With r²SCAN+rVV10, we obtain for PdGa2Se4 (Pnnm) a magnetization M of 0.00 μB/atom. With r²SCAN+rVV10, we obtain for monoclinic NiS$_2$C$_2$N$_2$ (No. 12) a heat of formation of 0.10 eV atom⁻¹. In the lab, it shows a formation enthalpy of 22.8 kcal/mol, or 0.141 eV/atom (298 K). Calculations on cubic Sn$_2$ClF$_3$ (No. 198) with HSE06 yield a calculated band gap E$_g$ of 4.56 eV. Calculations on orthorhombic AgTi$_5$Ca (No. 36) with r²SCAN yield a heat of formation of -0.05 eV atom⁻¹. With r²SCAN, we obtain for cubic AlLa (No. 221) a magnetization M of 0.00 μB/atom. Calculations on YIrO4 (P21/c) with r²SCAN yield a calculated band gap E$_g$ of 0.18 eV. With diffusion Monte Carlo on cohesion (with LDA's fixed nodes), we obtain for triclinic Be$_6$P$_3$N (No. 1) an E$_{coh}$ (DMC) of 3.97 eV atom⁻¹. With r²SCAN+rVV10, we obtain for HI2O5F (P1) a density of 4.81 g/cm³, a ΔE vs. competing phases of 41 meV per atom and an E$_{coh}$ per atom of 2.85 eV atom⁻¹. Calculations on monoclinic SnIn$_2$Ba$_2$N$_4$ (No. 12) with r²SCAN yield a density of 5.58 g/cm³, a ΔE vs. competing phases of 92 meV per atom, an E$_{coh}$ per atom of 3.88 eV atom⁻¹ and a DOS at E$_F$ of 0.29 per eV per atom. Calculations on Ba3IrO5 (Pnnm) with r²SCAN yield a cell volume per atom of 16.7 A^3/atom. Calculations on tetragonal HfInAuO$_5$ (No. 90) with r²SCAN+rVV10 yield a cell volume per atom of 11.3 A^3/atom. With r²SCAN, we obtain for monoclinic GeP (No. 12) a heat of formation of -0.02 eV atom⁻¹. In the lab, it shows a formation enthalpy of -21 kJ/mol (298.15 K). With r²SCAN+U, we obtain for triclinic Ru$_3$TiO$_6$ (No. 1) a heat of formation of -1.60 eV atom⁻¹. With r²SCAN, we obtain for monoclinic NbTa$_4$Ti$_5$Cu$_5$O$_{25}$ (No. 12) a magnetization M of 0.00 μB/atom. With r²SCAN, we obtain for cubic Li$_6$NI$_3$ (No. 225) a density of 3.33 g/cm³, a ΔE vs. competing phases of 35 meV per atom and an E$_{coh}$ per atom of 2.80 eV atom⁻¹. With r²SCAN, we obtain for TlTcO3 (Pm-3m) a density of 9.42 g/cm³, a ΔE vs. competing phases of 117 meV per atom, an E$_{coh}$ per atom of 4.63 eV atom⁻¹ and a DOS at E$_F$ of 0.38 per eV per atom.